Calculated properties

[r2SCAN meta-GGA] V2Cu (space group Immm): density = 6.95 g/cm³, energy above competing phases = 141 meV/atom, cohesive energy = 4.27 eV/atom, states at Fermi level = 0.69 per eV per atom